| Formula | Space group | Method | Energy above the convex hull [meV atom⁻¹] | Cohesive energy E$_{c}$ [eV atom⁻¹] | Mass per unit volume [g/cc] |
|---|---|---|---|---|---|
| orthorhombic C$_{4}$H$_{6}$CuO$_{5}$ | Pmn2$_{1}$ | r2SCAN+rVV10 | 114 | 4.70 | 2.35 |